Simulation summary

[r2SCAN+D3(BJ)] SnZnCu₂O₄ (space group #99), at 1 GPa: DOS within ~0.2 eV of EF = 0.249 states/eV per atom
[r2SCAN meta-GGA] Co7Pd3 (space group P3m1) (remark: doubtful: it includes the strain energy of another functional's geometry): E_form = 0.06 eV per atom
[MACE-MPA-0 (machine-learned potential)] GaIn₃Cd₂O₈ (space group #166): arithmetic mean of the Voigt and Reuss shear moduli = 46.41 GPa, VRH-averaged elastic modulus E = 124.5 GPa, elastic constant C11 = 210.0 GPa, elastic constant C12 = 105.3 GPa, elastic constant C13 = 86.21 GPa, elastic constant C33 = 207.0 GPa
[DFT (PBEsol)] TiHfPb₂O₆ (space group #25): E_form = -2.51 eV per atom
[DFT (PBEsol)] TiSiO4 (space group Pmn21): bulk modulus K = 248 GPa
[MACE-MPA-0 (machine-learned potential)] MoPt2Ni2Si4 (space group P3m1) (remark: without LO-TO splitting): highest-frequency Γ mode without LO–TO splitting = 353 cm^-1
[DFT (PBEsol)] Ga₆InAs₇ (space group #160): E_form = -0.28 eV per atom
[DFT (PBE)] Ni₄TaAs₂ (space group #136): lattice constant a = 6.976 Å, unit-cell edge length c = 3.722 Å
[DFT (PBE)] In₅RhCe (space group #123), -3.6% equibiaxial strain in (001): net magnetic moment μ = 0.12 μ_B/atom
[EAM (force field)] ordered W₀.₂Mo₀.₈ (space group #69), +2% biaxial strain parallel to (001), zero out-of-plane strain: energy difference ΔE with respect to the unstrained lattice = 23.39 meV atom⁻¹, ⟨σ∥⟩ (tension positive) = 11.35 GPa
[DFT-LDA] BePbAs2 (space group R3m) (remark: doubtful): arithmetic mean of the Voigt and Reuss shear moduli = 31.42 GPa, VRH-averaged elastic modulus E = 80.77 GPa, elastic constant C11 = 104.9 GPa, elastic constant C12 = 38.08 GPa, elastic constant C13 = 36.56 GPa, elastic constant C33 = 135.9 GPa
[AM05] orthorhombic perovskite NbRbO₃, uniaxially strained by +2.4% along [001]: calculated direct band gap = 3.216 eV